Compound  Space group  Case  Functional  Remark  Result
C2N4O4S3  C2/c  -  revPBE0  -  calculated VBM–CBM gap 3.4 eV
Sr4In3AuN4  I4mm  +0.75% biaxial strain in the (001) plane  hybrid DFT (HSE06)  -  calculated VBM–CBM gap 0.0 eV
FeNi3Pt3  R3m  -  DFT (r2SCAN)  -  electronic DOS in a window of about ±0.2 eV centered on the Fermi energy 0.783 states/eV per atom; spin polarisation near the Fermi level -54.21 %; maximum local spin moment 3.063 μB
Cl8KNaTl2  I-4  -3% uniaxial strain along [100], other dimensions held  PBEsol+D3(BJ)  -  calculated VBM–CBM gap 2.0 eV
Nb2PtS8Ti  P3m1  at 3 GPa  GFN1-xTB (tight binding)  -  electronic DOS in a window of about ±0.4 eV centered on the Fermi energy 0.909 states/eV per atom
Eu3Pt4Sc  P4/mmm  -  SevenNet-0 (machine-learned potential)  -  lowest zone-center optical phonon frequency (negative if imaginary) 28.41 cm-1
MoNb  Cmmm  -  hybrid DFT (HSE06)  doubtful: it includes the strain energy of another functional's geometry  formation enthalpy -0.1 eV per atom
MgPt4Sn2Sr  R-3m  -  optB88-vdW  doubtful: it includes the strain energy of another functional's geometry  formation enthalpy -0.7 eV per atom